First-principles data

baddeleyite-type HfO<sub>2</sub>, Ta–Mg complex (Ta<sub>Hf</sub>–Mg<sub>Hf</sub>), charge -2, spin 1/2, about C1 symmetry, nucleus: Hf with 7 O at 2.05 to 2.24 Å, 3.43 Å from the atom with the most spin by HSE06 hybrid DFT (remark: hardly checked against measurements for such a metal; the isotropic part lacks core polarization) => principal component of A(¹⁷⁷Hf) with the smallest absolute value 19.4 MHz, hafnium-177 hyperfine interaction tensor eigenvalue with the middle absolute value 20.3 MHz, largest-magnitude principal value of the ¹⁷⁷Hf hyperfine tensor 20.7 MHz